1. Li2MgHg4Cd (R-3m): r2SCAN meta-GGA interband ε2 at 3 eV 3.4, interband ε2 at 5 eV 2.2
2. Au3InSb2 (I4/mmm): r2SCAN meta-GGA interband ε2 at 0.5 eV 93, interband ε2 at 0.75 eV 59, interband ε2 at 1 eV 40, interband ε2 at 1.25 eV 34, interband ε2 at 1.5 eV 34, interband ε2 at 2 eV 28
3. Y3Pd12Sn (No. 123): r2SCAN meta-GGA interband ε2 at 0.5 eV 39, interband ε2 at 0.75 eV 32, interband ε2 at 1 eV 19, interband ε2 at 1.25 eV 15, interband ε2 at 1.5 eV 21, interband ε2 at 2 eV 20
4. Sc2Au8Al (No. 71): r2SCAN meta-GGA interband ε2 at 0.5 eV 46, interband ε2 at 0.75 eV 39, interband ε2 at 1 eV 48, interband ε2 at 1.25 eV 33, interband ε2 at 1.5 eV 27, interband ε2 at 2 eV 21
5. Sr4Ag2Au5 (P2/m): r2SCAN meta-GGA interband ε2 at 0.5 eV 56, interband ε2 at 0.75 eV 26, interband ε2 at 1 eV 15, interband ε2 at 1.25 eV 14, interband ε2 at 1.5 eV 14, interband ε2 at 2 eV 12
6. BaRh3Cu2 (No. 191): r2SCAN meta-GGA interband ε2 at 3 eV 9.9, interband ε2 at 5 eV 6.9
7. Ca2RhPt3Sb4 (No. 115): r2SCAN meta-GGA interband ε2 at 3 eV 9.3, interband ε2 at 5 eV 8.4
8. MgW2Rh9 (No. 123): r2SCAN meta-GGA interband ε2 at 3 eV 26, interband ε2 at 5 eV 7.4
9. Sc4RhAg3 (No. 123): r2SCAN meta-GGA interband ε2 at 0.5 eV 35, interband ε2 at 0.75 eV 19, interband ε2 at 1 eV 11, interband ε2 at 1.25 eV 6.9, interband ε2 at 1.5 eV 6.8, interband ε2 at 2 eV 6.3
10. GaSn2 (C2/m): r2SCAN meta-GGA interband ε2 at 0.5 eV 104, interband ε2 at 0.75 eV 67, interband ε2 at 1 eV 53, interband ε2 at 1.25 eV 44, interband ε2 at 1.5 eV 37, interband ε2 at 2 eV 30
11. hafnium tritelluride (No. 63): r²SCAN+rVV10 interband ε2 at 3 eV 7.2, interband ε2 at 5 eV 9.5
12. LuIrGe (No. 62): r2SCAN meta-GGA interband ε2 at 0.5 eV 16, interband ε2 at 0.75 eV 28, interband ε2 at 1 eV 21, interband ε2 at 1.25 eV 21, interband ε2 at 1.5 eV 18, interband ε2 at 2 eV 14
13. Ti2TaPt5 (No. 72): r2SCAN meta-GGA interband ε2 at 0.5 eV 55, interband ε2 at 0.75 eV 46, interband ε2 at 1 eV 37, interband ε2 at 1.25 eV 29, interband ε2 at 1.5 eV 25, interband ε2 at 2 eV 23
14. La2Rh2Ga (Immm): r2SCAN meta-GGA interband ε2 at 0.5 eV 54, interband ε2 at 0.75 eV 45, interband ε2 at 1 eV 34, interband ε2 at 1.25 eV 21, interband ε2 at 1.5 eV 20, interband ε2 at 2 eV 15
15. CsPdS (No. 12): r²SCAN+rVV10 interband ε2 at 3 eV 1.7, interband ε2 at 5 eV 5.1
16. Li4Tl3Sn (No. 139): r2SCAN meta-GGA interband ε2 at 3 eV 1.8, interband ε2 at 5 eV 4.9